ordered NbAs0.625P0.375 in P1 was studied in PBEsol (remark: doubtful: it includes the strain energy of another functional's geometry), where its mixing energy relative to NbP and NbAs in the I41md structure equals 12.74 meV per atom.